DFT results

crystal  space group  functional  exfoliation energy by the RPA [meV/Å²]
MgAl2S4  R-3m  the RPA on parting layers (on PBEsol's orbitals, with r2SCAN+rVV10's spacing and relaxation)  11.8
β-SnS  -  the RPA on parting layers (on PBEsol's orbitals, with r2SCAN+rVV10's spacing and relaxation)  28.9